DFT results

r2SCAN meta-GGA run on SrNiSi2(11-20) surface (#160), 5.8 Å film finished: work function = 3.32 eV